Simulation summary

## ordered RbCl0.8I0.2 in C2/m, (100) face, film 6.8 angstroms in thickness
LDA results
EA: 2.24 eV

## B2 F2 O3 Sn1 in P31m, 2D form, 1L nanosheet
mBEEF results
remark: doubtful
EA: 6.43 eV

## ordered PtS1.5Se0.5 in Cm, 2D form, 1L nanosheet
r²SCAN+D3(BJ) results
remark: doubtful
EA: 4.76 eV

## Ba1 Cs1 H6 Ir1 in F-43m, (110) face, film 11.7 angstroms in thickness
vdW-DF3-opt1 results
EA: 1.66 eV

## ordered Cd0.5Hg0.5Se0.5Te0.5 in R3m, (11-20) face, film 6.7 angstroms in thickness
LDA results
EA: 4.57 eV

## TiO2 in Pnma, (001) surface, 9.0 Å film
HSEsol results
EA: 3.63 eV
lab value: TiO2 (rutile, P42/mnm): electron affinity 4 eV

## Ag2SiAs2 in I-42d, (110) surface, 14.4 Å film
GGA-PBEsol results
EA: 4.18 eV

## Mg1 Pb2 S5 Sn2 in R3m, (11-20) face, film 4.0 angstroms in thickness
r²SCAN+SOC results
EA: 3.22 eV

## La2 O1 Se2 in Cmc21, (110) face, film 8.0 angstroms in thickness
PBEsol+D3(BJ) results
EA: 2.75 eV

## At3 La1 in Cmcm, 2D form, 2L
rVV10 results
EA: 3.95 eV

## Al1 In1 S3 in C2/m, 2D form, 1L nanosheet
LDA results
EA: 5.17 eV

## Al2GeS in I-42d, (110) surface, 9.9 Å film
GGA-PBEsol results
EA: 4.63 eV

## Cs3F2Cl in P-3m1, (10-10) surface, 7.6 Å film
r²SCAN results
EA: 0.78 eV

## Cd2 O1 S1 in Cmc21, (110) face, film 10.5 angstroms in thickness
GGA-PBEsol results
remark: doubtful: the cells may differ in a second way, such as a distortion that only some of them made, so their differences needn't come from the stated change
EA: 5.03 eV

## BaTlAs in P3m1, (11-20) surface, 9.2 Å film
GGA-PBEsol results
EA: 2.82 eV

## Ga2 Ge1 Te1 in I-42d, (110) face, film 4.2 angstroms in thickness
r²SCAN+rVV10 results
EA: 3.89 eV

## ordered In0.8Ga0.2As0.2Sb0.8 in I-4m2, (100) face, film 9.0 angstroms in thickness
BEEF-vdW results
EA: 4.22 eV

## Ba1 O3 Sn1 in R-3, (11-20) face, film 11.4 angstroms in thickness
r²SCAN results
EA: 2.67 eV
lab value: Ba1 O3 Sn1 (Pm-3m): electron affinity 3.91 eV

## Cs1 Gd1 Te4 in P4/nbm, (100) face, film 13.5 angstroms in thickness
r²SCAN results
EA: 3.53 eV

## Bi1 Cl1 Mn1 S2 in Pnma, (010) face, film 7.7 angstroms in thickness
HSE results
remark: not the ground state
EA: 3.52 eV

## Al1 As2 B2 P1 in Imm2, (100) face, film 3.5 angstroms in thickness
GGA-PBEsol results
EA: 4.12 eV

## RaAs2O6 in P-31m, (10-11) surface, 3.5 Å film
r²SCAN+rVV10 results
EA: 2.55 eV

## Rb2HfCl6, (10-11) film, about 12 Å thick ({111} on the underlying cubic axes), with Tl for the outermost Rb
GGA-PBEsol results
EA: 3.45 eV

## Ac1 Bi2 K1 Li2 in P-3m1, (11-20) face, film 4.9 angstroms in thickness
HSE results
EA: 2.42 eV